missing O atom with F added, near the boundary of amorphous Al$_2$O$_3$ on amorphous SiO$_2$, 0.5 Å into the amorphous SiO2 from interface 1 by TASK (remark: one site in one model; includes a wider rearrangement of the stack; the same calculation in HSE06 missed its lab check) => +1/-1 trap level above the valence band edge of amorphous Al$_2$O$_3$ 3.79 eV
near-interface V_C at Al$_2$O$_3$/4H-SiC(0001), 5.9 Å into the 4H-SiC from interface 2, the C face, (000-1), of 4H-SiC against Al2O3, at a site bonded to 4 Si by DFT-HSE06 (remark: one site in one model; this method missed its lab check) => +1/0 trap level above the valence band edge of amorphous Al$_2$O$_3$ 4.24 eV, trap level (+1/0) below E$_C$ of a-Al$_2$O$_3$ 1.20 eV, (0/-2) charge transition level above the VBM of 4H-SiC 2.82 eV, E$_{CBM}$ − ε(0/-2) in 4H-SiC 0.32 eV, 0/-2 trap level above the valence band edge of amorphous Al$_2$O$_3$ 5.39 eV, trap level (0/-2) below E$_C$ of a-Al$_2$O$_3$ 0.05 eV